Computed values

α-cristobalite SiO2(101) with 4.9 single silanols per nm², O atom (in a molecule with no bond to the surface; bonded to 2 H; accepting 2 H bonds from O, donating an H bond to O) of intact adsorbed H2O, coverage 0.61 per nm²
functional: r2SCAN on r2SCAN+rVV10 geometries
Bader atomic charge q(O) in the electronic ground state: -1.28 e
QTAIM charge of O in the presence of the core hole, including the hole's charge: -1.11 e
number of electrons gained by the adsorbate on core-hole formation from Bader analysis, which overestimates the charge transfer: 0.14

bare, unpassivated (-111) surface of the monoclinic polymorph of ZrO2, surface O atom (bonded to 3 Zr, and to W of the adsorbate; 0.5 Å below the adsorbate-free surface's top heavy atom) beside reacted WF6 (split into F5W (on O and Zr) and F (on Zr)), coverage 0.75 per nm²
functional: r2SCAN on r2SCAN+rVV10 geometries
remark: other products may be lower
Bader atomic charge q(O) in the electronic ground state: -1.22 e
QTAIM charge of O in the presence of the core hole, including the hole's charge: -0.78 e

bare a-Al2O3, surface O atom (bonded to 3 Al; 3.2 Å below the adsorbate-free surface's top heavy atom) beside reacted HF (split into F (on Al) and H (on O)), coverage 0.90 per nm²
functional: r2SCAN on r2SCAN+rVV10 geometries
remark: one small patch, and a learned potential made the glass; other products may be lower
Bader atomic charge q(O) in the electronic ground state: -1.68 e
QTAIM charge of O in the presence of the core hole, including the hole's charge: -0.97 e

HfO2(-111) (monoclinic, hydroxylated, 2.3 terminal OH nm⁻² + 2.3 bridging OH nm⁻²), O atom (in C6H18HfN3O3; bonded to H and O; donating an H bond to O) of the adsorbed product of the step O-Hf(NMe2)3* + O3 → O-Hf(NMe2)2(NMeCH2-OOOH)* (earlier: Hf(NMe2)4 binds at O-H and loses NMe2 as HNMe2), coverage 0.76 per nm²
functional: r2SCAN on r2SCAN+rVV10 geometries
remark: the product may have lower forms; less sure, as electrons probably drifted into a level that the hole pulls down
QTAIM charge of O in the presence of the core hole, including the hole's charge: -0.40 e
number of electrons gained by the adsorbate on core-hole formation from Bader analysis, which overestimates the charge transfer: 0.17

indium gallium zinc oxide (P2/m, No. 10), silver atom occupying a gallium lattice site (Ag(Ga)), Ga and Zn ordered in rows, charge 0
functional: r2SCAN
mean QTAIM charge q(O) of 2 atoms 2.0 Å from the centre of the defect: -1.12 e
mean QTAIM charge q(O) of 3 atoms 2.2 Å from the centre of the defect: -1.19 e
Bader charge of one Ga atom 3.1 Å from the defect center: 1.93 e
mean QTAIM charge q(Zn) of 2 atoms 3.1 Å from the centre of the defect: 1.34 e
mean QTAIM charge q(Ga) of 2 atoms 3.4 Å from the centre of the defect: 1.92 e
mean QTAIM charge q(Zn) of 4 atoms 3.4 Å from the centre of the defect: 1.33 e

fluorinated wurtzite ZnO(10-10), with 11.9 F per nm², O atom (in ClMoO2; bonded to Mo, and to Zn of the surface) of reacted MoO2Cl2 (split into ClMoO2 (on F, O and Zn) and Cl (on Zn)), coverage 0.75 per nm²
functional: r2SCAN on r2SCAN+rVV10 geometries
remark: the surface is metastable, as it has a lower form; other products may be lower; less sure, as electrons probably drifted into a level that the hole pulls down
QTAIM charge of O in the presence of the core hole, including the hole's charge: -0.62 e
number of electrons gained by the adsorbate on core-hole formation from Bader analysis, which overestimates the charge transfer: 0.38

bixbyite diindium trioxide (Ia-3, No. 206), aluminum atom occupying an indium lattice site (Al(In)), charge 0, on the In site with 6 O at 2.18 Å
functional: r2SCAN
mean QTAIM charge q(O) of 6 atoms 2.0 Å from the centre of the defect: -1.38 e
mean QTAIM charge q(In) of 6 atoms 3.3 Å from the centre of the defect: 1.92 e
mean QTAIM charge q(In) of 3 atoms 3.8 Å from the centre of the defect: 1.92 e
mean QTAIM charge q(O) of 2 atoms 4.1 Å from the centre of the defect: -1.28 e
Bader charge of one In atom 5.1 Å from the defect center: 1.94 e

2H-aluminium nitride, oxygen–magnesium defect pair (O(N)–Mg(Al)), charge 0, atom: O with 3 Al at 1.89 to 1.91 Å and 1 Mg at 2.08 Å, part of the defect
functional: r2SCAN
ground-state q_Bader(O): -1.72 e

ordered Hf0.5Zr0.5O2 (Pc, No. 7), zirconium monovacancy (V(Zr)), polar orthorhombic phase, Hf and Zr in alternate (001) planes, charge -4, atom: O with 1 Hf at 1.97 Å and 1 Zr at 1.98 Å, 2.2 Å from the defect
functional: r2SCAN
ground-state q_Bader(O): -1.21 e
shift in the QTAIM atomic charge of O from its value in the defect-free crystal: 0.11 e

one additional O atom incorporated in an amorphous Ta4N5 matrix, in one cell, at the most stable site, with nearby atoms Ta 1.97, Ta 2.15, Ta 2.20 Å away
functional: r2SCAN
remark: a most stable site has a host atom moved to another place, and a lower one may have been missed; a learned potential made the glass
QTAIM charge on O: -1.24 e
estimated oxygen partial volume v_O: 6.7 Å^3
max. displacement u_max of the host atoms (reached by N): 2.14 Å

β-gallium sesquioxide, oxygen divacancy (V(O)–V(O)), charge 0, on the O site with 3 Ga at 1.84 to 1.94 Å, atom: O with 4 Ga at 1.93 to 2.07 Å, 3.0 Å from the defect
functional: r2SCAN
remark: the vacancy's electrons may be shared out unevenly
ground-state q_Bader(O): -1.31 e
shift in the QTAIM atomic charge of O from its value in the defect-free crystal: 0.00 e